Calculated properties

* α-cristobalite SiO2(101) slab with single (Q3) silanols at a coverage of 4.9 nm⁻², C atom (in C7H12HfNS; bonded to 3 H and N; one of 2 alike) of the adsorbed product of the step O-Hf(C5H5)(NMe2)2* + H2S → O-Hf(C5H5)(NMe2)(SH)* + HNMe2 (earlier: HfCp(NMe2)3 binds at O-H and loses NMe2 as HNMe2), areal coverage of 0.61 per square nanometer: r²SCAN ΔSCF on r²SCAN+rVV10 geometries (remark: not checked against measurements; the product may have lower forms) core-level C 1s binding-energy shift (relative to C bonded to 3 H and N in gaseous HfCp(NMe2)3) 0.28 eV, initial-state part of the C 1s shift (relative to C bonded to 3 H and N in gaseous HfCp(NMe2)3) 0.70 eV, final-state (screening) part of the C 1s shift (relative to C bonded to 3 H and N in gaseous HfCp(NMe2)3) -0.42 eV
* hydrogen-passivated Si(100)-2×1 surface with a single H on every dimer atom, C atom (in C5H13AlO; bonded to 3 H and Al; one of 2 alike) of reacted AlMe2(OiPr) (inserted into a surface Si-Si bond), areal coverage of 0.85 per square nanometer: r²SCAN ΔSCF on r²SCAN+rVV10 geometries (remark: not checked against measurements; other products may be lower) core-level C 1s binding-energy shift (relative to C bonded to 3 H and Al in gaseous AlMe2(OiPr)) -1.71 eV, initial-state part of the C 1s shift (relative to C bonded to 3 H and Al in gaseous AlMe2(OiPr)) -0.15 eV, final-state (screening) part of the C 1s shift (relative to C bonded to 3 H and Al in gaseous AlMe2(OiPr)) -1.56 eV
* H/Ru(0001) (1 ML, fcc hollow), C atom (in C8H25MoN4; bonded to 3 H and N; one of 8 alike) of reacted Mo(NMe2)4 (turned into C8H25MoN4 (with H from the slab, on Ru)), areal coverage of 0.99 per square nanometer: RPBE ΔSCF on r²SCAN+rVV10 geometries (remark: not checked against measurements; other products may be lower) core-level C 1s binding-energy shift (relative to C bonded to 3 H and N in gaseous Mo(NMe2)4, after adding the adsorbate-free surface's work function) -0.08 eV
* clean Mo(110), C atom (in C10H24MoN3; bonded to 3 H and N; one of 2 alike) of reacted Mo(NtBu)2(NMe2)2 (split into C10H24MoN3 (on Mo) and C2H6N (on Mo)), areal coverage of 0.65 per square nanometer: RPBE ΔSCF on r²SCAN+rVV10 geometries (remark: not checked against measurements; other products may be lower) core-level C 1s binding-energy shift (relative to C bonded to 3 H and N in gaseous Mo(NtBu)2(NMe2)2, after adding the adsorbate-free surface's work function) -0.78 eV
* amorphous Si3N4 with 4.3 NH2 and 4.3 NH per nm², C atom (bonded to 3 H and O; one of 4 alike) of intact adsorbed Hf(OMe)4, coverage 0.86 per nm²: HSE06 ΔSCF on r²SCAN+rVV10 geometries (remark: not checked against measurements; one small patch, and a learned potential made the glass; the surface is metastable, as it has a lower form) core-level C 1s binding-energy shift (relative to C bonded to 3 H and O in gaseous Hf(OMe)4) -1.43 eV
* surface-hydroxylated m-HfO2(-111) (2.3 OH_t and 2.3 OH_br per nm²), C atom (in C4H12HfN2; bonded to 3 H and N; one of 4 alike) of the adsorbed product of the step O-H* + O-Hf(NMe2)3* → (O)2Hf(NMe2)2* + HNMe2 (earlier: Hf(NMe2)4 binds at O-H and loses NMe2 as HNMe2), areal coverage of 0.76 per square nanometer: PBEsol ΔSCF on r²SCAN+rVV10 geometries (remark: not checked against measurements; the product may have lower forms) core-level C 1s binding-energy shift (relative to C bonded to 3 H and N in gaseous Hf(NMe2)4) -0.54 eV
* OH-terminated amorphous Al2O3 (7.2 OH nm⁻²), C atom (in C2F3O2; bonded to 2 O and C) of reacted CF3COOH (split into C2F3O2 (on Al) and H (on O)), areal coverage of 0.90 per square nanometer: PBEsol ΔSCF on r²SCAN+rVV10 geometries (remark: not checked against measurements; one small patch, and a learned potential made the glass; the surface is metastable, as it has a lower form; other products may be lower; less sure, as electrons probably drifted into a level that the hole pulls down) core-level C 1s binding-energy shift (relative to C bonded to 2 O and C in gaseous CF3COOH) -1.90 eV
* bare Ir(111), C atom (in C4H13NSi2; bonded to 3 H and Si; one of 4 alike) of reacted SiMe3(NHSiMe3) (split into C4H13NSi2 (on Ir) and 2 × CH3 (on Ir)), coverage 0.98 per nm²: r²SCAN ΔSCF on r²SCAN+rVV10 geometries (remark: not checked against measurements; other products may be lower; a charge-transfer final state, so the main line may lie higher) core-level C 1s binding-energy shift (relative to C bonded to 3 H and Si in gaseous SiMe3(NHSiMe3), after adding the adsorbate-free surface's work function) -0.02 eV, final-state (screening) part of the C 1s shift (relative to C bonded to 3 H and Si in gaseous SiMe3(NHSiMe3), after adding the adsorbate-free surface's work function) -1.82 eV
* bare C54-TiSi2(001), C atom (in C3H9Si; bonded to 3 H and Si, and to Ti of the surface) of reacted SiHMe3 (split into C3H9Si (on Si and Ti) and H (on Si and Ti)), coverage 0.64 per nm²: RPBE ΔSCF on r²SCAN+rVV10 geometries (remark: not checked against measurements; the thin slab distorts; the surface is metastable, as it has a lower form; other products may be lower) core-level C 1s binding-energy shift (relative to C bonded to 3 H and Si in gaseous SiHMe3, after adding the adsorbate-free surface's work function) -1.66 eV